LaYNi2 (space group Pm) by GGA-PBEsol -> electronic DOS in a window of about ±0.4 eV centered on the Fermi energy 0.768 states/eV per atom, max. Γ phonon freq. (computed cell) 166.0 1/cm, mixing energy relative to LaNi and YNi in the Cmcm structure 9.661 meV per atom